DFT results

| crystal | symmetry | system | method | D(E) averaged from about 0.4 eV below to about 0.4 eV above EF [states/eV per atom] |
|---|---|---|---|---|
| YZr3N4 | Pm-3m | Hf substituting for Zr, 1 in 12 | r²SCAN+SOC | 0.282 |
| Sr3Ti2AlO9 | P-3m1, #164 | - | HSE12s | 0.315 |